## step HCOOH* → HCOO* + H* on hfac-precovered Rh(211) (1.7 hfac/nm²), 1.78 nm² cell, hfac: hexafluoroacetylacetonate
rev-vdW-DF2 results
remark: not checked against measurements; the layer has a lower arrangement that the search missed; the search may have missed a lower arrangement of the layer
reaction energy (each species adsorbed separately): -0.71 eV